DFT results

Within r²SCAN ΔSCF on r²SCAN+rVV10 geometries, a C atom (in C10H25HfN2O; bonded to 3 H and N; C-N 1.45 Å) of the adsorbed product of the step O-Hf(NEtMe)3* + tBuOH → O-Hf(NEtMe)2(OtBu)* + HNEtMe (earlier: Hf(NEtMe)4 binds at O-H and loses NEtMe as HNEtMe) on α-cristobalite SiO2(101) with 4.9 single silanols per nm² (coverage 0.61 per nm²) (remark: not checked against measurements; the product may have lower forms) is found to have a C 1s binding energy shift vs. C bound to 3 H and N in gaseous TEMAH of 0.18 eV, an initial-state term ΔE_init of the C 1s binding-energy shift from C with 3 H and one N as nearest neighbours in Hf(NEtMe)4 vapour of 0.64 eV and a C 1s BE shift due to core-hole screening, relative to C coordinated by 3 H and N in gas-phase TEMAH of -0.46 eV. Within r²SCAN+rVV10, RuO4 on Mo(110) precovered with 0.5 ML O in threefold hollow sites, (2×1) cell (coverage 0.89 per nm², reacted: split into RuO3 (on Mo) and O (on Mo), 1 Ru-O bond opened) (remark: not checked against measurements; other products may be lower) is found to have a ΔE_ads, reactive, from the gas phase (exothermic < 0) of -6.89 eV. Rh(111) + 8.0 H/nm² (adsorbed on the bare surface) (0.75 nm² cell) was studied in RPBE//r²SCAN+rVV10 (remark: its electronic state is in doubt; r2SCAN+rVV10 missed its lab check on level shifts; r2SCAN+rVV10's magnetism here may be an artefact), where its work function (WF) equals 5.07 eV and its ΔWF vs. unmodified surface equals 0.08 eV. An Au_i center in o-HfO2 [#29] (in the lowest form on its migration path) was studied in HSE06 hybrid DFT (remark: a rival form or path lies close; not checked against measurements), where its relaxation volume in charge state +3 with the Fermi level at the valence band maximum equals 25.0 Å³ and its ΔV_rel (q = +3, EF = EC) equals 29.2 Å³. breaking of the Ge–Si bond in the SiGe model compound Ge(SiH3)(OH)2-SiH3 by HF combined with HCl under aqueous conditions (3 further explicit waters, etchant at 1 mol/L, its parts already together, an alternative to the lowest path found, direct path with no adduct) was studied in LC-ωPBE-D3(BJ)/SMD//B3LYP-D4 (remark: this method missed its lab check; ωB97M-V's barriers for Ge and SiGe are far above those from measured etch rates), where its free energy of activation ΔG_act (25 °C, max. rise from reactants or any prior minimum) equals 166.8 kJ mol⁻¹. Within r²SCAN with HSE06 band edges, a C_O center in anatase TiO2 (remark: a charge may not be stable; the host's gap is unsure) is found to have a (4+/2-) CTL above the VBM of 3.04 eV and a (4+/2-) CTL below the CBM of 0.59 eV. Within BEEF-vdW on rescaled rev-vdW-DF2 geometries, a layer of atomic O on the Si-terminated tetragonal WSi2(112) surface (9.7 O atoms/nm²) (remark: the same calculation in rev-vdW-DF2 missed its lab check on pure metals; the layer reconstructs the surface, and other reconstructions may be lower) is found to have a mean adsorption energy per O atom (O taken from gaseous H2O minus H2, negative if exothermic) of -1.23 eV. Within LAK on r²SCAN geometries, an O atom (bonded to 2 In and 2 Zn; 3.41 Å from the defect) at interstitial H (charge -1; as a hydroxyl; nearest metals Zn at 2.5 Å, In at 2.7 Å, In at 2.7 Å, Zn at 3.1 Å and In at 3.3 Å) in reduced-density amorphous InGaZnO4 (ρ = 5.24 g cm⁻³) (remark: such values missed their lab check; a learned potential made the glass; it may ionize in a larger cell; metals trap two of the electrons, and in HSE06 such forms are almost never as stable as charge +1; includes a lasting rearrangement of the glass) is found to have a C_Q(¹⁷O) of 1.37 MHz. An In atom (bonded to 6 O at 2.03 to 2.46 Å) in amorphous In-Zn-O with In:Zn = 5:1 (defect-free, quenched sample 2) was studied in r2SCAN meta-GGA (remark: such values missed their lab check, which had only other elements; a learned potential made the glass), where its ¹¹⁵In nuclear quadrupole coupling constant (C_Q) equals -344 MHz and its quadrupolar asymmetry parameter ηQ equals 0.19. the reaction of H2O2 with SiH(OH)(SiH3)2 in water to give H2O and Si(OH)2(SiH3)2 (undissociated molecules at 1 mol/L in pure water, no explicit solvent) was studied in LC-ωPBE-D3(BJ)/SMD//B3LYP-D4 (remark: checked against only a few measurements), where its free-energy change ΔG from reactants to products at 25 °C equals -431.2 kJ mol⁻¹. A Zn atom (neighbours O at 1.92, 1.98 and 1.99 Å; nearest metal Ga at 2.73 Å; 1.93 Å from the defect) at an O vacancy (charge +1; the missing O was bonded to 1 Ga and 3 Zn; nearest metals Zn at 1.9 Å, Zn at 1.9 Å, Ga at 2.0 Å, Zn at 2.1 Å and Zn at 3.7 Å) in amorphous Ga-Zn-O with Ga:Zn = 1:1 was studied in HSE06 on r²SCAN geometries (remark: a learned potential made the glass; this form is never the stable one in HSE06), where its local s spin magnetization inside the PAW sphere equals 0.032 electrons, its p-orbital spin population in the atom's PAW sphere equals 0.032 electrons and its atomic d spin population ρd within the PAW radius equals 0.006 electrons. monoclinic P21/c ZrO2 with 6.25% cation-site In doping and 1.56% of O sites vacant for charge compensation (stress-free, one quasi-random Zr30In2O63 cell) was studied in r2SCAN meta-GGA, where its mean static dielectric constant at fixed strain equals 19.7, its minimum principal static dielectric constant (clamped, constant strain) equals 16.3, its median principal value of the static relative permittivity tensor, constant strain equals 20.7 and its largest principal low-frequency dielectric constant, clamped (fixed strain) equals 22.2. a parallel WS2 bilayer whose stacking order changes from AbA BcB to AbA CaC as one layer slides over the other (at -2% biaxial strain, sites lettered from the bottom, anions in capitals) was studied in rev-vdW-DF2 (remark: the same calculation in r2SCAN+rVV10 missed its lab check; sensitive to the choice of valence shells), where its width of a shear stacking boundary according to the Frenkel-Kontorova model equals 4.55 nm. Within harmonic transition-state theory on rev-vdW-DF2, CH2C(C)CHCHC(ads) → CHCHC(ads) + CH2CC(ads) on ScSi(010) (Sc/Si termination, cell axes c < a < b) (remark: this method missed its lab check on barriers) is found to have a log10 kf(200 °C) in s⁻¹ of -0.4, a log10 kf(300 °C) in s⁻¹ of 2.0, a log10 kf(400 °C) in s⁻¹ of 3.7 and a log10 of the reverse rate coefficient in s⁻¹ per surface site at 300 °C, for unit coverages of the reacting species of 3.5. Methanesulfonic acid adsorbed on amorphous Al2O3 with 7.2 OH per nm² (1.11 nm² cell, gas at 10 Pa) was studied in transition-state theory on HSE06-D3(BJ)//r²SCAN+rVV10 (remark: not checked against measurements; one patch of a glass that a learned potential made; the slab has a lower form), where its log10 of the equilibrium fractional coverage of the molecular (non-dissociated) precursor state at 250 °C, ignoring its reactions equals -0.6. Mo(C6H6)2 adsorbed on TiN(111) terminated by a NH monolayer that continues the N sublattice (coverage 1.08 per nm², intact) was studied in r²SCAN+rVV10 (remark: an idealized termination), where its shortest nonbonded H···H distance between adsorbate and surface equals 1.95 Å. Within rev-vdW-DF2//r²SCAN+rVV10, BCl3 on defective single-layer MoS2 (unsupported), with 1 in 16 S sites of the top S layer vacant (coverage 0.72 per nm², intact) (remark: not checked against measurements) is found to have a ΔE_ads (negative means binding) of -0.38 eV. gaseous Ru(EtCp)Et(CO)2⁺ (doublet, cation of: dicarbonyl(ethyl)(ethylcyclopentadienyl)ruthenium) was studied in ωB97X-D3(BJ), where its Hirshfeld spin population on the ethylcyclopentadienyl ligand equals 0.17, its Hirshfeld spin on the Et ligand equals 0.25, its lowest spin population on any one carbonyl ligand from Hirshfeld analysis equals -0.01 and its highest Hirshfeld spin population on one carbonyl ligand equals 0.08. Within r²SCAN ΔSCF, a metal with a share of the trapped electrons at interstitial H (charge -1; with two electrons trapped on metals) in amorphous In-Zn-O with In:Zn = 1:2 (remark: not checked against measurements; a learned potential made the glass; most sites may ionize in a larger cell; most sites are probably less stable than at charge +1) is found to have a 1σ spread of the Zn 2p core-level binding-energy shift over 4 sites where that atom is Zn of 0.26 eV. Within rev-vdW-DF2 on r²SCAN+rVV10 geometries, one Ti atom on free-standing monolayer 1H-WS2 with one S vacancy in the upper face (remark: the same calculation in r2SCAN+rVV10 missed its lab check) is found to have an E_sheet + E_free atom − E_sheet+atom at the most stable site of 5.21 eV, an energy of the transition state for crossing the sheet, with the free atom as zero of -0.51 eV, an energy of the lowest-energy site referenced to the adatom on the pristine sheet of -3.04 eV and an energy difference between the penetration transition state and an adatom on the pristine sheet, positive if the transition state is higher of 1.65 eV. substoichiometric polar Pca2_1 HfO2 with uncompensated oxygen vacancies occupying 1.56% of the O sublattice ((111) film at 0% biaxial strain, Hf32O63 cell, uniform polarization reversal through the tetragonal structure) was studied in DFT (PBEsol) (remark: the same calculation in r2SCAN+rVV10 missed its lab check; real films switch at far lower fields), where its homogeneous-switching coercive field from the path's steepest slope, forward equals 18.3 MV/cm and its intrinsic Ec from the steepest slope of the path (backward) equals 20.0 MV/cm. Within LAK on r²SCAN geometries, an In atom (bonded to 5 O; to 6 O without the defect; 3.41 Å from the defect) at an O vacancy holding one H (charge -1; as H on metal; the missing O was bonded to 2 In and 1 Ga; nearest metals In at 1.9 Å, Ga at 2.1 Å, In at 2.3 Å, Zn at 2.7 Å and Zn at 3.2 Å) in a-InGaZnO (In:Ga:Zn = 2:1:1) (remark: such values missed their lab check, which had only other elements; a learned potential made the glass; it may ionize in a larger cell; metals trap two of the electrons, and in HSE06 such forms are almost never as stable as charge +1) is found to have a ¹¹⁵In nuclear quadrupole coupling constant (C_Q) of -266 MHz. tetragonal (P42/nmc) Hf0.5Zr0.5O2 with La on 6.25% of the cation sites, Ge on 3.12% of the cation sites and compensating vacancies on 1.56% of the O sites (stress-free, one quasi-random Zr15Hf14La2GeO63 cell) was studied in DFT (PBEsol) (remark: not checked against measurements), where its min(apc, bpc, cpc) equals 5.099 Å, its length of the middle pseudocubic axis equals 5.102 Å and its max(apc, bpc, cpc) equals 5.172 Å. a free-standing (100) film of 4 cation layers cut from body-centred tetragonal (P42/mnm) AlN (indexed on a 5.3 × 5.3 × 3.1 Å cell, bare) was studied in HSE06 on r²SCAN+rVV10 geometries (remark: not checked against measurements), where its surface energy per unit area (mean of both faces) equals 1.66 J/m2, its formation energy E_f with respect to bulk wurtzite (P63mc) equals 488.9 meV per cation, its energy of the crystal that it was cut from relative to the bulk wurtzite (P63mc) phase equals 66.8 meV per cation and its absolute vacuum-level difference between the two surfaces equals 0.00 eV. The reaction Hf* + 4 F* + Hhfac(g) → Hf vacancy + HfF3(hfac)(g) + HF(g) at a top Hf atom (originally bonded to 6 F) on HfF4(100) surface (1.52 nm² cell) was studied in ωB97M-V//r²SCAN+rVV10 (remark: r2SCAN+rVV10 missed its lab check on which materials etch), where its energy of the overall reaction per atom removed equals 3.51 eV. the aqueous equilibrium [Al(H2O)6]³⁺ + Cl⁻ ⇌ [AlCl(H2O)5]²⁺ + H2O was studied in PBE0-D3(BJ)/SMD//B3LYP-D4 with no outer waters (remark: the same calculation in ωB97M-V/SMD missed its lab check; the method's mean absolute error on like measurements is 8.8 log units), where its log10 of the association constant at 25 °C equals 7.7. the oxidative addition Mo(CO)5(g) + Si2H6(g) → Mo(SiH3)2(CO)5(g) was studied in ωB97M-V//ωB97X-D3(BJ) (ωB97X-V for some structures) (remark: this method missed its lab check on activation energies), where its ΔH‡(298 K) relative to separated reactants on the singlet surface equals -15.6 kJ mol⁻¹. Within LAK on r²SCAN geometries, an O atom (bonded to 3 In; 3.38 Å from the defect) at an O vacancy (charge +2; the missing O was bonded to 4 In; nearest metals In at 2.1 Å, In at 2.4 Å, In at 2.6 Å, In at 2.6 Å and Zn at 3.4 Å) in a-InGaZnO (In:Ga:Zn = 10:1:1) (remark: such values missed their lab check; a learned potential made the glass) is found to have a C_Q(¹⁷O) of 4.60 MHz. Within rev-vdW-DF2, one Pt atom on free-standing monolayer 1H-TaS2 with one Ta vacancy (where it lands, in a periodic sheet of 47 atoms) is found to have a work function Φ from the vacuum level on the atom's side of 6.02 eV. an isolated pair of neutral Ne and Tc atoms (lowest electronic state found, relative to the separate atoms) was studied in scalar-relativistic PBE0 (remark: not checked against measurements), where its potential energy of interaction with the atoms 0.5 Å apart equals 866.1 eV, its potential energy of interaction with the atoms 0.6 Å apart equals 472.3 eV, its potential energy of interaction with the atoms 0.7 Å apart equals 268.2 eV, its potential energy of interaction with the atoms 0.8 Å apart equals 162.2 eV, its potential energy of interaction with the atoms 0.9 Å apart equals 103.7 eV and its potential energy of interaction with the atoms 1 Å apart equals 68.23 eV. Within PBEsol on r²SCAN geometries, lithium interstitial in amorphous LaAlO3 (Fermi level at mid-gap) (remark: not checked against measurements; a learned potential made the glass) is found to have an energetically favoured charge state of 1 e. Within HSE06 hybrid DFT, free-standing 2H-MoTe2 monolayer with Au at the Mo site (remark: such values missed their lab check) is found to have a (0/1-) CTL above the VBM of 0.98 eV, a (0/1-) CTL below the CBM of 0.59 eV and a vacuum-aligned ε(0/-1) of -4.23 eV.